Computed values

Calculations on a 6-atom Pt cluster on Ru(0001), with a quarter layer of O in hcp hollows (2×2) (lowest heaped or upright form) with r2SCAN+rVV10 (remark: the slab's magnetism may be an artefact) yield a d_min(Pt-Pt) in the cluster of 2.56 Å, a shortest distance to a surface Ru atom of 2.54 Å, a net Bader charge of the cluster of -0.90 e, a cluster-projected net spin moment, Hirshfeld scheme of 0.0 μB and a cluster/support interaction energy with the isolated cluster kept at its adsorbed geometry (positive for attraction) of 14.79 eV.